First-principles data

Within DFT (r2SCAN), a (010) film of TaMo (about 9 Å thick ({110} on the underlying cubic axes), with W for the outermost Ta) is found to have a density of states within about 0.2 eV of the Fermi level of 0.696 states/eV per atom.
Within DFT (LDA), the (010) surface plane of NiAuSn$_8$ [No. 21] (5.7 Å film) (remark: doubtful: the k-mesh, or the interpolation on it, may be too coarse) is found to have a density of states within about 0.2 eV of the Fermi level of 0.196 states/eV per atom.
Within TPSS, Cu substituting for Mg in MgB2TiO6 [R-3] (25% Cu) is found to have a net spin moment of the cell of 1 μB and a largest spin moment on one atom of 0.672 μB.
Within rSCAN, a neutral vacant Na site (site 4 of 4) in Na$_6$Cl$_5$Br [No. 10] (24-atom cell, from the pure elements) (remark: doubtful: it includes the strain energy of another functional's geometry) is found to have a defect formation energy of 5.22 eV.